Simulation summary

Formula, Case, Method, Remark, ns(defect) − ns(no defect) within the same atom's sphere
amorphous In-Ga-Zn oxide (In:Ga:Zn = 2:1:2), "In atom (with a share of the trapped electrons; neighbours O at 2.10, 2.14, 2.16 and 2.47 Å; nearest metal Ga at 2.65 Å; 2.58 Å from the defect) at interstitial H (charge -1; as a hydroxyl; nearest metals Zn at 2.3 Å, In at 2.5 Å, Zn at 2.5 Å, In at 2.6 Å and Ga at 2.7 Å)", r²SCAN, "a learned potential made the glass; it may ionize in a larger cell; metals trap two of the electrons, and in HSE06 such forms are almost never as stable as charge +1; includes a lasting rearrangement of the glass", 0.15
amorphous In-Ga-Zn oxide (In:Ga:Zn = 2:1:1), "In atom (with a share of the trapped electrons; neighbours O at 2.12, 2.25, 2.26 and 2.30 Å; nearest metal Zn at 2.90 Å; 2.6 Å from the defect) at interstitial H (charge -1; as a hydroxyl; nearest metals In at 2.6 Å, Zn at 2.6 Å, In at 2.6 Å, In at 2.6 Å and Zn at 2.7 Å)", r²SCAN, "a learned potential made the glass; it may ionize in a larger cell; metals trap two of the electrons, and in HSE06 such forms are almost never as stable as charge +1", 0.18
"In-Ga-Zn oxide (amorphous, 5:1:6 metal atomic ratio)", "In atom (with a share of the trapped electrons; neighbours O at 2.03, 2.04, 2.21 and 2.26 Å; nearest metal Zn at 3.10 Å; 2.18 Å from the defect) at an O vacancy (charge 0; the missing O was bonded to 4 In; nearest metals In at 1.5 Å, In at 2.1 Å, In at 2.2 Å, In at 2.6 Å and Zn at 3.7 Å)", r²SCAN, a learned potential made the glass, 0.05
amorphous GaZnO_x (Ga/Zn = 2/1), "Ga atom (with a share of the trapped electrons; neighbours O at 1.91, 2.02 and 2.04 Å; nearest metal Zn at 2.63 Å; 1.41 Å from the defect) at an O vacancy holding one H (charge -1; as H on metal; the missing O was bonded to 2 Ga and 1 Zn; nearest metals Ga at 1.4 Å, Zn at 1.5 Å, Ga at 2.1 Å, Zn at 3.1 Å and Ga at 3.3 Å)", r²SCAN, "a learned potential made the glass; metals trap two of the electrons, and in HSE06 such forms are almost never as stable as charge +1", 0.14
amorphous-phase InGaZnO₄, "In atom (with a share of the trapped electrons; neighbours O at 2.07, 2.17 and 2.19 Å; nearest metal Ga at 2.66 Å; 1.62 Å from the defect) at an O vacancy (charge 0; the missing O was bonded to 1 In, 1 Ga and 1 Zn; nearest metals In at 1.6 Å, Ga at 1.7 Å, Zn at 2.2 Å, Zn at 3.0 Å and Ga at 3.6 Å)", r²SCAN, a learned potential made the glass, 0.12
"In-Ga-Zn oxide (amorphous, 2:3:1 metal atomic ratio)", "Ga atom (with a share of the trapped electrons; neighbours O at 1.89, 1.90 and 1.93 Å; nearest metal In at 2.60 Å; 2.55 Å from the defect) at interstitial H (charge -1; as a hydroxyl; nearest metals Ga at 2.5 Å, In at 2.5 Å, Ga at 2.6 Å, Ga at 3.0 Å and Ga at 3.0 Å)", r²SCAN, "a learned potential made the glass; it may ionize in a larger cell; metals trap two of the electrons, and in HSE06 such forms are almost never as stable as charge +1", 0.10
"In-Ga-Zn oxide (amorphous, 3:2:1 metal atomic ratio)", "Ga atom (with a share of the trapped electrons; neighbours O at 1.89, 1.91 and 1.94 Å; nearest metal Zn at 2.70 Å; 1.74 Å from the defect) at an O vacancy (charge 0; the missing O was bonded to 2 In, 1 Ga and 1 Zn; nearest metals Zn at 1.7 Å, Ga at 1.7 Å, In at 2.6 Å, In at 3.0 Å and In at 3.7 Å)", r²SCAN, a learned potential made the glass, 0.09
"In-Ga-Zn oxide (amorphous, 4:1:1 metal atomic ratio)", "In atom (with a share of the trapped electrons; neighbours O at 2.22, 2.26, 2.30, 2.34 and 2.35 Å; nearest metal Zn at 2.60 Å; 2.82 Å from the defect) at interstitial H (charge -1; as a hydroxyl; nearest metals Zn at 2.5 Å, In at 2.8 Å, In at 2.8 Å, Ga at 3.0 Å and Ga at 3.1 Å)", r²SCAN, "a learned potential made the glass; it may ionize in a larger cell; metals trap two of the electrons, and in HSE06 such forms are almost never as stable as charge +1", 0.09
amorphous In-Ga-Zn oxide (In:Ga:Zn = 1:3:2), "Ga atom (with a share of the trapped electrons; neighbours O at 1.85, 1.91 and 1.99 Å; nearest metal Zn at 2.33 Å; 3.67 Å from the defect) at interstitial H (charge -1; as a hydroxyl; nearest metals Ga at 2.5 Å, Zn at 2.5 Å, Ga at 2.6 Å, In at 3.0 Å and Zn at 3.4 Å)", r²SCAN, "a learned potential made the glass; metals trap two of the electrons, and in HSE06 such forms are almost never as stable as charge +1", 0.16
amorphous InGaO_x (In/Ga = 3/1), "Ga atom (with a share of the trapped electrons; neighbours O at 1.86, 1.89 and 1.90 Å; nearest metal In at 2.59 Å; 2.46 Å from the defect) at interstitial H (charge -1; as a hydroxyl; nearest metals Ga at 2.5 Å, In at 2.6 Å, In at 2.9 Å, Ga at 3.0 Å and In at 3.1 Å)", r²SCAN, "a learned potential made the glass; metals trap two of the electrons, and in HSE06 such forms are almost never as stable as charge +1", 0.07
amorphous InZnO_x (In/Zn = 1/5), "Zn atom (with a share of the trapped electrons; neighbours O at 2.04, 2.05 and 2.08 Å; nearest metal Zn at 2.70 Å; 1.51 Å from the defect) at an O vacancy (charge 0; the missing O was bonded to 4 Zn; nearest metals Zn at 1.5 Å, Zn at 1.8 Å, Zn at 2.0 Å, Zn at 2.4 Å and Zn at 3.2 Å)", r²SCAN, a learned potential made the glass, 0.06
amorphous-phase In₂O₃, "In atom (with a share of the trapped electrons; neighbours O at 2.12, 2.19, 2.21 and 2.30 Å; nearest metal In at 2.99 Å; 3.92 Å from the defect) at interstitial H (charge -1; as a hydroxyl; nearest metals In at 2.6 Å, In at 2.7 Å, In at 2.7 Å, In at 3.2 Å and In at 3.2 Å)", r²SCAN, "a learned potential made the glass; it may ionize in a larger cell; metals trap two of the electrons, and in HSE06 such forms are almost never as stable as charge +1; includes a lasting rearrangement of the glass", 0.13
"In-Ga-Zn oxide (amorphous, 1:2:1 metal atomic ratio)", "Ga atom (with a share of the trapped electrons; neighbours O at 1.84, 1.86 and 1.89 Å; nearest metal In at 2.67 Å; 4.7 Å from the defect) at interstitial H (charge -1; as a hydroxyl; nearest metals Ga at 2.4 Å, In at 2.5 Å, Ga at 3.0 Å, In at 3.3 Å and Ga at 3.3 Å)", r²SCAN, "a learned potential made the glass; metals trap two of the electrons, and in HSE06 such forms are almost never as stable as charge +1; includes a lasting rearrangement of the glass", 0.06
amorphous-phase Ga₂O₃, "Ga atom (with a share of the trapped electrons; neighbours O at 1.92, 1.95 and 1.97 Å; nearest metal Ga at 2.36 Å; 2.71 Å from the defect) at an O vacancy holding one H (charge -1; as H on metal; the missing O was bonded to 3 Ga; nearest metals Ga at 1.7 Å, Ga at 1.9 Å, Ga at 2.2 Å, Ga at 2.7 Å and Ga at 3.2 Å)", r²SCAN, "a learned potential made the glass; metals trap two of the electrons, and in HSE06 such forms are almost never as stable as charge +1", 0.16
amorphous Ga-Zn oxide (Ga:Zn = 1:2), "Ga atom (with a share of the trapped electrons; neighbours O at 1.86, 1.88 and 2.12 Å; nearest metal Zn at 2.49 Å; 1.48 Å from the defect) at an O vacancy (charge 0; the missing O was bonded to 1 Ga and 2 Zn; nearest metals Zn at 1.4 Å, Ga at 1.5 Å, Zn at 2.2 Å, Ga at 3.2 Å and Ga at 3.5 Å)", r²SCAN, a learned potential made the glass, 0.10
amorphous In-Ga-Zn oxide (In:Ga:Zn = 10:1:1), "In atom (with a share of the trapped electrons; neighbours O at 2.14, 2.18, 2.39 and 2.49 Å; nearest metal In at 3.20 Å; 1.79 Å from the defect) at an O vacancy (charge 0; the missing O was bonded to 3 In; nearest metals In at 1.8 Å, In at 1.8 Å, In at 3.0 Å, In at 3.2 Å and In at 3.5 Å)", r²SCAN, a learned potential made the glass, 0.14
"In-Ga-Zn oxide (amorphous, 1:3:6 metal atomic ratio)", "Zn atom (with a share of the trapped electrons; neighbours O at 1.97, 1.98 and 2.02 Å; nearest metal Zn at 2.34 Å; 3.72 Å from the defect) at interstitial H (charge -1; as a hydroxyl; nearest metals Zn at 2.4 Å, Zn at 2.5 Å, Ga at 2.8 Å, Ga at 2.9 Å and Zn at 2.9 Å)", r²SCAN, "a learned potential made the glass; it may ionize in a larger cell; metals trap two of the electrons, and in HSE06 such forms are almost never as stable as charge +1", 0.09
"In-Ga-Zn oxide (amorphous, 1:1:4 metal atomic ratio)", "In atom (with a share of the trapped electrons; neighbours O at 2.17, 2.17 and 2.43 Å; nearest metal Zn at 2.70 Å; 1.08 Å from the defect) at an O vacancy (charge 0; the missing O was bonded to 1 In, 1 Ga and 1 Zn; nearest metals In at 1.1 Å, Zn at 1.8 Å, Ga at 2.9 Å, Zn at 3.1 Å and Zn at 3.3 Å)", r²SCAN, a learned potential made the glass, 0.26
amorphous GaZnO_x (Ga/Zn = 5/1), "Ga atom (with a share of the trapped electrons; neighbours O at 1.92, 1.92 and 1.93 Å; H at 2.15 Å; nearest metal Ga at 2.44 Å; 1.54 Å from the defect) at an O vacancy holding one H (charge -1; as H on metal; the missing O was bonded to 3 Ga; nearest metals Ga at 1.5 Å, Ga at 1.7 Å, Ga at 1.9 Å, Ga at 3.3 Å and Ga at 3.5 Å)", r²SCAN, "a learned potential made the glass; metals trap two of the electrons, and in HSE06 such forms are almost never as stable as charge +1", 0.09
amorphous In-Ga-Zn oxide (In:Ga:Zn = 4:2:3), "In atom (with a share of the trapped electrons; neighbours O at 2.10, 2.18, 2.21 and 2.37 Å; nearest metal Ga at 3.13 Å; 1.67 Å from the defect) at an O vacancy (charge 0; the missing O was bonded to 2 In, 1 Ga and 1 Zn; nearest metals In at 1.7 Å, Zn at 1.9 Å, In at 2.5 Å, Ga at 2.6 Å and Zn at 3.5 Å)", r²SCAN, a learned potential made the glass; it may ionize in a larger cell, 0.12
amorphous InZnO_x (In/Zn = 5/1), "In atom (with a share of the trapped electrons; neighbours O at 2.05, 2.24, 2.27 and 2.31 Å; nearest metal In at 3.12 Å; 1.84 Å from the defect) at an O vacancy (charge 0; the missing O was bonded to 3 In and 1 Zn; nearest metals In at 1.8 Å, Zn at 2.4 Å, In at 2.6 Å, In at 2.7 Å and In at 3.0 Å)", r²SCAN, a learned potential made the glass; it may ionize in a larger cell, 0.14